At the r²SCAN level, Mg₂Fe₂O₅ (magnesium iron oxide) [Cmcm] shows a calculated smallest direct gap of 1.11 eV.